First-principles data

Q: What does G0W0@ωB97X-D3(BJ)//ωB97X-D3(BJ) give for gaseous MgCl(NMe2) (name: chloro(dimethylamido)magnesium)?
A: The binding energy of occupied level 1 (counted from the highest, with levels of like energy grouped) is 8.1 eV.

Q: What does HISS give for Pd$_{\mathrm{Mg}}$ in Mg1 O1 (spin state with total moment 1 μB for defect charge -1 and 0 μB for defect charge -2) (remark: such barriers missed their lab check, and real ones can be far lower)?
A: The classical capture barrier from the configuration-coordinate curves (electron capture at charge -1) is 0.02 eV and the Marcus capture barrier (electron capture at charge -1) is 0.02 eV.